Simulation summary

Compound & Space group & Functional & Remark & Onset of direct absorption at 1 per μm [eV] & Theoretical onset above band gap [eV] & Onset of direct absorption at 10 per μm [eV] & Direct absorption at 589 nm [per μm] & Efficiency of an ideal solar cell 0.5 μm thick by direct absorption [%] \\
\hline
F₆LiNaPb & P3̄1c & r2SCAN shifted to the HSE06 gap & - & 5.64 & 0.04 & 6.06 & 0.00 & 0.0 \\
C5H7FO4 & P21/c & r2SCAN+rVV10 shifted to the HSE06 gap & - & 6.65 & 0.03 & 6.71 & 0.00 & 0.0 \\
RbNaPu2Br8 & P2/m & r2SCAN+rVV10 shifted to the HSE06 gap & - & 4.93 & 1.49 & 5.95 & 0.00 & 0.1 \\
Cu₂MgO₁₂Si₄ & P1̄ & r2SCAN shifted to the HSE06 gap & - & 2.78 & 0.16 & 3.01 & 0.00 & 7.0 \\
C₇H₁₇NO₇S & P1̄ & r2SCAN+rVV10 shifted to the HSE06 gap & - & 7.79 & 0.57 & 8.77 & 0.00 & 0.0 \\
PbZrO3 & Pnma & r2SCAN shifted to the HSE06 gap+SOC & - & 3.44 & 0.08 & 3.99 & 0.00 & 1.5 \\
ordered Cs₀.₇₅K₀.₂₅I & Cmmm & r2SCAN shifted to the HSE06 gap+SOC & - & 4.63 & 0.04 & 5.27 & 0.00 & 0.0 \\
Cl₈La₂Pb & C2/m & r2SCAN shifted to the HSE06 gap+SOC & - & 4.32 & 0.35 & 4.51 & 0.00 & 0.0 \\
BaGe₃O₉Zr & P6̄c2 & r2SCAN shifted to the HSE06 gap & - & 6.21 & 0.60 & 6.59 & 0.00 & 0.0 \\
Ba2CuWO6 & I4/mmm & r2SCAN shifted to the HSE06 gap & - & 3.82 & 0.11 & 4.18 & 0.00 & 0.2 \\
Fr2LiBr3 & Cmcm & r2SCAN+rVV10 shifted to the HSE06 gap & - & 5.33 & 0.08 & 6.43 & 0.00 & 0.0 \\
CoNa₂O₈SrV₂ & P2₁/c & r2SCAN+U shifted to the HSE06 gap & - & 4.05 & 0.26 & 4.45 & 0.00 & 0.0 \\
Ag₂AlCuF₆ & C2/m & r2SCAN shifted to the HSE06 gap & - & 3.19 & 0.16 & 3.54 & 0.00 & 2.8 \\
AsBr₂La₃S₅ & Cc & r2SCAN+rVV10 shifted to the HSE06 gap & - & 3.34 & 0.24 & 3.80 & 0.00 & 1.9 \\
CaIn₂O₆Zr & R3 & r2SCAN shifted to the HSE06 gap & - & 4.42 & 0.15 & 5.12 & 0.00 & 0.0 \\
GaInNiO₄ & Imma & r2SCAN+U shifted to the HSE06 gap & - & 3.94 & 1.07 & 4.63 & 0.00 & 0.4 \\
double perovskite MnNiO₆Tb₂ & - & r2SCAN+U shifted to the HSE06 gap & 4f levels left out & 3.35 & 0.32 & 3.41 & 0.00 & 1.7 \\
C4H4O4 & Pc & r2SCAN+rVV10 shifted to the HSE06 gap & - & 4.72 & 0.39 & 5.02 & 0.00 & 0.0 \\
pyroxene CaCoGe₂O₆ & - & r2SCAN+U shifted to the HSE06 gap & - & 4.39 & 1.00 & 5.30 & 0.00 & 0.1 \\
C₁₅H₁₁NO₃ & P1̄ & r2SCAN+rVV10 shifted to the HSE06 gap & - & 3.68 & 0.08 & 3.69 & 0.00 & 0.6 \\
C₂₀H₁₂Cl₂N₂ & P1̄ & r2SCAN+rVV10 shifted to the HSE06 gap & - & 3.38 & 0.11 & 3.45 & 0.00 & 1.7 \\
C₁₃H₁₅F₅OZn & P1̄ & r2SCAN+rVV10 shifted to the HSE06 gap & - & 5.50 & 0.05 & 5.52 & 0.00 & 0.0 \\
FeK₃O₈P₂ & P3̄m1 & r2SCAN+U shifted to the HSE06 gap & - & 3.33 & 0.12 & 3.60 & 0.00 & 2.1 \\
RbPH2Cl8 & P-1 & r2SCAN+rVV10 shifted to the HSE06 gap & - & 3.54 & 0.20 & 4.18 & 0.00 & 1.0 \\
CdClF₂K & P4/mmm & r2SCAN shifted to the HSE06 gap & - & 5.76 & 1.14 & 6.42 & 0.00 & 0.0 \\
BiHfO₆Sb & P3̄1c & r2SCAN shifted to the HSE06 gap+SOC & - & 3.34 & 0.15 & 4.05 & 0.00 & 2.0 \\
Br₈Cd₂CsNp & P3̄ & r2SCAN+rVV10 shifted to the HSE06 gap & - & 3.63 & 0.26 & 4.90 & 0.00 & 0.7 \\
Na₂NbO₆U & P4mm & r2SCAN+U shifted to the HSE06 gap & - & 3.66 & 0.07 & 5.18 & 0.00 & 0.3 \\
Ca3LaRhO6 & R-3c & r2SCAN shifted to the HSE06 gap & - & 3.94 & 0.14 & 4.27 & 0.00 & 0.1 \\
OSe₄Sr₅ & I4 & r2SCAN+rVV10 shifted to the HSE06 gap & - & 3.70 & 0.40 & 3.92 & 0.00 & 0.6 \\
Y2Ti4O11 & C2/c & r2SCAN shifted to the HSE06 gap & - & 4.88 & 0.00 & 5.00 & 0.00 & 0.0 \\
CrGaNa₂O₄ & P2/m & r2SCAN+U shifted to the HSE06 gap & - & 5.13 & 0.25 & 6.08 & 0.00 & 0.0 \\